When hexagonal MoSeTe (P-6m2, hexagonal) (+1.5% biaxial strain in the (0001) plane) is calculated with HSE06, the calculated band gap is 0.79 eV. We ran PET-OMat-S (machine-learned potential) on SrLaNi2S6 (Fm-3m) and found that its energy of formation is -0.91 eV per atom. When NaBaZrBiO6 (F-43m) (-1.2% biaxial strain in the (001) plane) is calculated with GGA-PBE, the density is 6.378 g/cm³, the mean distance to the nearest neighbour is 2.244 Å, the shortest distance from Ba to its first shell of neighbours is 2.930 Å, the longest distance from Ba to its first shell of neighbours is 2.957 Å and the strain normal to the (001) plane is 0.578 %. When rhombohedral zinc monoselenide (R3m, rhombohedral) (+1.5% biaxial strain in the (0001) plane) is calculated with Stillinger-Weber (force field), the energy relative to the unstrained cell is 3.666 meV/atom and the mean in-plane stress, positive in tension is 1.752 GPa. When trigonal In2AlN3 (P3m1, trigonal) is calculated with PET-MAD-S 1.6+D3(BJ) (machine-learned potential), the volume is 13.7 Å³ per atom. We ran MACE-MPA-0 (machine-learned potential) on LaLuSc2O6 (P-3m1) and found that its lowest optical phonon at the zone centre (negative if imaginary) is 66.92 cm⁻¹. When hexagonal Cr2MoN3 (P-62c, hexagonal) is calculated with BLYP, the net moment is 0.19 μB per atom. When VZn2Al (P4/mmm) (-3% biaxial strain in the (100) plane) is calculated with LDA (remark: without LO-TO splitting), the top optical phonon is 376 cm⁻¹. When tetragonal SbGa2AlN4 (P-42m, tetragonal) is calculated with GGA-PBEsol, the density is 5.594 g/cm³, the mean distance to the nearest neighbour is 1.978 Å, the lattice constant a is 4.690 Å, the lattice constant c is 4.644 Å and the mean distance from the Sb site to its 4 nearest neighbours is 2.210 Å. When orthorhombic ordered In0.5Ga0.5N (Pmn21, orthorhombic) (-1% uniaxial strain along [010]) is calculated with GGA-PBE, the energy relative to the unstrained cell is 0.923 meV/atom and the uniaxial stress, positive in tension is -2.047 GPa. We ran PET-OMat-S (machine-learned potential) on tetragonal In3SbP2 (I-4m2, tetragonal) (-0.5% biaxial strain in the (110) plane) and found that its lowest optical phonon at the zone centre (negative if imaginary) is 43.25 cm⁻¹. We ran GGA-PBEsol on TaNbN2 (C2/m) (+3% biaxial strain in the (001) plane) and found that its density of states within about 0.2 eV of the Fermi level is 0.193 states/eV per atom, its energy relative to the unstrained cell is 37.54 meV/atom and its mean in-plane stress, positive in tension is 18.62 GPa. When HfSnSe2Te2 (Pm) (+1.2% biaxial strain in the (100) plane) is calculated with r2SCAN+D3(BJ), the lattice constant a is 6.552 Å, the lattice constant b is 3.877 Å, the lattice constant c is 7.068 Å, the density is 6.570 g/cm³, the mean distance to the nearest neighbour is 2.740 Å and the shortest distance from Te to its first shell of neighbours is 2.907 Å. When rhombohedral ZnBi2PbO6 (R3, rhombohedral) is calculated with GGA-PBEsol, the hole mass (harmonic mean over directions) is 2.622 m_e. We ran GGA-PBEsol on rhombohedral ordered ZnSe0.875Te0.125 (R3m, rhombohedral) (+1.5% uniaxial strain along [0001]) and found that its energy relative to the unstrained cell is 1.425 meV/atom and its uniaxial stress, positive in tension is 1.428 GPa. When hexagonal SrCuSb (P63/mmc, hexagonal) (+2% biaxial strain in the (0001) plane) is calculated with vdW-DF2, the volume is 29.7 Å³ per atom.